First-principles data

## zircon-type hafnium orthosilicate, +1% isotropic strain within the (001) plane
DFT-PBEsol results
E<sub>strain</sub>: 2.482 meV atom⁻¹
mean in-plane normal stress in the tension-positive convention: 3.889 GPa

## tin(IV) sulfide (space group No. 166), uniaxially strained by +2.4% along [1-100]
r²SCAN+D3(BJ) results
E<sub>strain</sub>: 4.857 meV atom⁻¹
tension-positive uniaxial stress: 2.815 GPa

## Lu2SnO (space group P4/nmm), +1.5% uniaxial strain along [110]
SevenNet-l3i5 (machine-learned potential) results
E<sub>strain</sub>: 2.225 meV atom⁻¹
tension-positive uniaxial stress: 2.306 GPa

## Cd3CaO4 (space group Cmmm), -0.5% biaxial strain in the (001) plane
MS-B86bl results
E<sub>strain</sub>: 0.156 meV atom⁻¹
mean in-plane normal stress in the tension-positive convention: -1.201 GPa

## Zn2Cd2SSeTe2 (space group Amm2), -1.6% biaxial strain in the (001) plane
Stillinger-Weber (force field) results
E<sub>strain</sub>: 3.737 meV atom⁻¹
mean in-plane normal stress in the tension-positive convention: -1.424 GPa

## CaMnSb2 (space group P4/nmm), +3% biaxial strain in the (001) plane
SevenNet-l3i5 (machine-learned potential) results
E<sub>strain</sub>: 9.682 meV atom⁻¹
mean in-plane normal stress in the tension-positive convention: 2.003 GPa

## RbSeO<sub>2</sub>F (space group No. 11), -0.8% isotropic strain within the (001) plane
DFT-PBEsol results
E<sub>strain</sub>: 0.636 meV atom⁻¹
mean in-plane normal stress in the tension-positive convention: -0.408 GPa

## Ga<sub>4</sub>SbAs<sub>3</sub> (space group No. 8), uniaxially strained by -1.5% along [001]
DFT-PBEsol results
E<sub>strain</sub>: 1.639 meV atom⁻¹
tension-positive uniaxial stress: -1.445 GPa

## Pd-Au-Ag-Sn compound Pd<sub>2</sub>AuAgSn<sub>4</sub> (space group No. 164), +1.5% strain along [0001], no Poisson relaxation
DFT (r2SCAN) results
remark: doubtful
E<sub>strain</sub>: 1.778 meV atom⁻¹

## Ru3Ni3Ge2Si2 (space group Cm), -0.5% biaxial strain in the (010) plane
SevenNet-l3i5 (machine-learned potential) results
E<sub>strain</sub>: 0.274 meV atom⁻¹
mean in-plane normal stress in the tension-positive convention: -0.628 GPa

## tantalum phosphide (space group No. 109), uniaxially strained by +1.6% along [110]
PET-OMAD-S (machine-learned potential) results
E<sub>strain</sub>: 4.632 meV atom⁻¹
tension-positive uniaxial stress: 5.841 GPa

## ZrNiGe4 (space group P4/mmm), +2% biaxial strain in the (001) plane
MACE-MPA-0 (machine-learned potential) results
remark: doubtful: it relaxed to a cell whose proportions differ from the given one's by over 8%
E<sub>strain</sub>: 3.654 meV atom⁻¹
mean in-plane normal stress in the tension-positive convention: 1.633 GPa

## C<sub>2</sub>H<sub>18</sub>CdN<sub>2</sub>O<sub>12</sub>S<sub>2</sub> (space group No. 2), +0.8% isotropic strain within the (001) plane
rVV10 results
E<sub>strain</sub>: 0.293 meV atom⁻¹
mean in-plane normal stress in the tension-positive convention: 0.467 GPa

## Sb3S3O2 (space group I4/mmm), -3% biaxial strain in the (001) plane
r²SCAN+D3(BJ) results
E<sub>strain</sub>: 26.28 meV atom⁻¹
mean in-plane normal stress in the tension-positive convention: -7.632 GPa

## Hg2Zn5S7 (space group I-4m2), -2% biaxial strain in the (001) plane
Stillinger-Weber (force field) results
E<sub>strain</sub>: 4.223 meV atom⁻¹
mean in-plane normal stress in the tension-positive convention: -1.494 GPa

## NbP2 (space group C2/m), +1% biaxial strain in the (001) plane
HSE03 results
remark: doubtful: the cell isn't fully relaxed
E<sub>strain</sub>: 3.587 meV atom⁻¹
mean in-plane normal stress in the tension-positive convention: 3.654 GPa

## In4C3 (space group R-3m), +4.5% uniaxial strain along [11-20], other dimensions held
PET-MAD-S 1.6 (machine-learned potential) results
E<sub>strain</sub>: 19.77 meV atom⁻¹
tension-positive uniaxial stress: 7.907 GPa

## TiGeSe (space group No. 129), uniaxially strained by -0.5% along [100]
CHGNet 0.3.0 (machine-learned potential) results
E<sub>strain</sub>: 0.103 meV atom⁻¹
tension-positive uniaxial stress: -0.412 GPa

## manganese palladium arsenide (MnPd<sub>5</sub>As) (space group No. 123), -2% isotropic strain within the (001) plane
PET-OMat-S (machine-learned potential) results
remark: not the ground state
E<sub>strain</sub>: 7.532 meV atom⁻¹
mean in-plane normal stress in the tension-positive convention: -4.032 GPa

## magnesium gallium sulfide (Mg<sub>2</sub>Ga<sub>2</sub>S<sub>5</sub>) (space group No. 164), -2% isotropic strain within the (0001) plane
PET-OMat-S+D3(BJ) (machine-learned potential) results
E<sub>strain</sub>: 7.265 meV atom⁻¹
mean in-plane normal stress in the tension-positive convention: -3.026 GPa

## beta-cristobalite SiO2 (space group I-42d), +1.2% biaxial strain in the (100) plane
BKS (force field) results
remark: doubtful
E<sub>strain</sub>: 4.153 meV atom⁻¹
mean in-plane normal stress in the tension-positive convention: 3.282 GPa

## Hf<sub>2</sub>Sn<sub>3</sub>S<sub>2</sub>Se<sub>8</sub> (space group No. 156), +4.5% biaxial strain parallel to (0001), zero out-of-plane strain
PET-MAD-S 1.6+D3(BJ) (machine-learned potential) results
E<sub>strain</sub>: 42.44 meV atom⁻¹
mean in-plane normal stress in the tension-positive convention: 5.439 GPa

## Mg<sub>2</sub>AsP<sub>7</sub> (space group No. 1), -3% strain along [001], no Poisson relaxation
PET-OMAD-S (machine-learned potential) results
E<sub>strain</sub>: 7.328 meV atom⁻¹
tension-positive uniaxial stress: -3.988 GPa

## lead titanium bismuth selenide (Pb<sub>2</sub>TiBiSe<sub>6</sub>) (space group No. 148), -3% isotropic strain within the (0001) plane
SevenNet-l3i5 (machine-learned potential) results
E<sub>strain</sub>: 6.021 meV atom⁻¹
mean in-plane normal stress in the tension-positive convention: -1.225 GPa